Computed values

[r²SCAN+rVV10] Y4CuTe [Pnma]: D_calc = 5.73 g/cm3, signed distance to the hull of all other phases (positive above) = 32 meV per atom, cohesion energy = 4.59 eV atom⁻¹, density of states at the Fermi energy = 0.77 per eV per atom
[r²SCAN+rVV10] ordered Bi2Se2.5S0.5 [C2/m]: D_calc = 7.04 g/cm3, signed distance to the hull of all other phases (positive above) = 86 meV per atom, cohesion energy = 3.01 eV atom⁻¹
[DFT (r2SCAN)] Na2Au [I4/mcm]: D_calc = 5.43 g/cm3, signed distance to the hull of all other phases (positive above) = -14 meV per atom, cohesion energy = 2.14 eV atom⁻¹, density of states at the Fermi energy = 0.29 per eV per atom
[r²SCAN+rVV10] Ga2MoO6 [P42/mnm]: D_calc = 5.97 g/cm3, signed distance to the hull of all other phases (positive above) = 53 meV per atom, cohesion energy = 5.31 eV atom⁻¹
[DFT (r2SCAN)] ZrTi2C3 [P-3m1]: D_calc = 5.55 g/cm3, signed distance to the hull of all other phases (positive above) = 61 meV per atom, cohesion energy = 7.24 eV atom⁻¹, density of states at the Fermi energy = 0.13 per eV per atom
[r²SCAN+rVV10] ordered ZnTe0.25Se0.75 [R3m]: D_calc = 5.46 g/cm3, signed distance to the hull of all other phases (positive above) = 23 meV per atom, cohesion energy = 2.90 eV atom⁻¹
[r²SCANh] Cu8In7SbSe8S8 [C2]: D_calc = 5.22 g/cm3, signed distance to the hull of all other phases (positive above) = 36 meV per atom
[DFT (PBEsol)] ZrTi4N [C2/c]: D_calc = 5.29 g/cm3, signed distance to the hull of all other phases (positive above) = 49 meV per atom, density of states at the Fermi energy = 0.76 per eV per atom
[r²SCAN+rVV10] USb2O6 [C2/m]: D_calc = 7.26 g/cm3, signed distance to the hull of all other phases (positive above) = 7 meV per atom, cohesion energy = 5.47 eV atom⁻¹
[DFT (r2SCAN)] L12 Pt3Ag [Pm-3m]: D_calc = 18.42 g/cm3, signed distance to the hull of all other phases (positive above) = 44 meV per atom, cohesion energy = 4.97 eV atom⁻¹, density of states at the Fermi energy = 0.81 per eV per atom
[DFT (r2SCAN)] Sc4Ni3Ru [Im-3m]: D_calc = 6.01 g/cm3, signed distance to the hull of all other phases (positive above) = 6 meV per atom, cohesion energy = 5.06 eV atom⁻¹, density of states at the Fermi energy = 0.59 per eV per atom
[r²SCAN+rVV10] KIn2Bi2 [P-6m2]: D_calc = 6.08 g/cm3, cohesion energy = 2.47 eV atom⁻¹, density of states at the Fermi energy = 0.362 per eV per atom